DFT results

Compound & Symmetry & Functional & Modulus of rigidity [GPa] & E-modulus [GPa] \\
\hline
Hg3SeS2 & C2, #5 & r²SCAN+rVV10 & 14 & 36 \\
Sc6CuAl3 intermetallic & P21/m, #11 & r2SCAN & 37 & 96 \\
holmium iron phosphide (HoFe4P2) & P42/mnm, #136 & r2SCAN & 64 & 168 \\
Y11Pd4Cd9 & Cmmm & r2SCAN & 30 & 78 \\
Y2Zn2Ga3 intermetallic & Cmcm, #63 & r2SCAN & 66 & 156 \\
gadolinium yttrium oxide (Gd3Y5O12) & P1, #1 & r2SCAN & 63 & 165 \\
Ti3C2N & Immm, #71 & r2SCAN & 214 & 511 \\
lanthanum palladium germanide (LaPdGe2) & Cmcm, #63 & r2SCAN & 43 & 112 \\
Ba2O2F2 & C2/m, #12 & r²SCAN+rVV10 & 31 & 81 \\
KPb2C2O6F & P63/mmc, #194 & r²SCAN+rVV10 & 24 & 63 \\
barium iron iridium arsenide (BaFeIrAs2) & I-4m2, #119 & r2SCAN & 28 & 75 \\
gallium vanadium oxide (Ga2V3O8) & R-3m, #166 & r²SCAN+rVV10 & 69 & 184 \\
NbPSe & Immm, #71 & r2SCAN & 80 & 200 \\
TiNiCu intermetallic & I4mm, #107 & r2SCAN & 67 & 178 \\
nickel platinum silicide (NiPt3Si4) & P21/m, #11 & r2SCAN & 84 & 219 \\
cubic quadruple perovskite Mn7CdO12 & - & r2SCAN & 82 & 219 \\
Ni3In6Pb intermetallic & Pmmn, #59 & r2SCAN & 28 & 75 \\
rhodium zinc antimonide (Rh4Zn3Sb) & I4/mmm, #139 & r2SCAN & 85 & 222 \\
MnPb2TeO6 & C2/m, #12 & r²SCAN+U & 37 & 102 \\
KLi2SbS4 & I-42m & r²SCAN+rVV10 & 16 & 41 \\
barium bismuth oxide (Ba2Bi2O5) & P21/c, #14 & r²SCAN+rVV10 & 27 & 69 \\
Y2C3N6 & R-3c, #167 & r2SCAN & 22 & 61 \\
AlAgGeSe4 & I-4, #82 & r²SCAN+rVV10 & 15 & 41 \\
zirconium copper nitride (Zr4Cu2N) & Fd-3m, #227 & r2SCAN & 64 & 168 \\
strontium copper cobalt oxide (Sr7Cu8CoO16) & Cm, #8 & r²SCAN+U & 61 & 154 \\
RbOCN & Ima2, #46 & r2SCAN & 11 & 29 \\
double perovskite RuNiLa2O6 & - & r²SCAN+U & 53 & 144 \\
lutetium palladium aluminum oxide (Lu17PdAl6O36) & P1, #1 & r2SCAN & 77 & 202 \\
strontium iridium germanide (Sr2Ir2Ge) & C2/c, #15 & r2SCAN & 37 & 97 \\
indium selenide (In3Se2) & R-3m, #166 & r²SCAN+rVV10 & 21 & 54 \\
hafnium zirconium telluride (HfZr27Te26) & Amm2, #38 & r2SCAN & 55 & 139 \\
PdCuAsSe2 & Cmc21, #36 & r²SCAN+rVV10 & 30 & 81 \\